Calculated properties

formula; symmetry; functional; result
monoclinic Ge1 Li2 O4 Zn1; C2/m; GGA-PBEsol; lowest optical phonon at the zone centre (negative if imaginary) 150.9 cm⁻¹
trigonal La2 Lu1 O6 Y1; P3m1; GGA-PBEsol; "lowest optical phonon at the zone centre (negative if imaginary) 64.01 cm⁻¹; mean electronic relative permittivity 4.740; long-wavelength refractive index (mean over directions) 2.177; birefringence (extraordinary less ordinary index) -0.037"
hexagonal C2 Nb1 Si1; P63mc; GGA-PBEsol; lowest optical phonon at the zone centre (negative if imaginary) 83.65 cm⁻¹
HfTaNbC3; I4mm; GGA-PBEsol; lowest optical phonon at the zone centre (negative if imaginary) 143.9 cm⁻¹
monoclinic Fe2 Ni1 Pt3; P2/m; EAM (force field); lowest optical phonon at the zone centre (negative if imaginary) 51.11 cm⁻¹
trigonal ordered GaTe0.5Se0.5; P-3m1; PET-OMAD-S+D3(BJ) (machine-learned potential); lowest optical phonon at the zone centre (negative if imaginary) 23.71 cm⁻¹
Mg3Zn2O5; C2/m; MACE-MPA-0 (machine-learned potential); lowest optical phonon at the zone centre (negative if imaginary) 127.9 cm⁻¹
orthorhombic Ni1 Pd1 Si2; Pmn21; GGA-PBEsol; lowest optical phonon at the zone centre (negative if imaginary) 110.5 cm⁻¹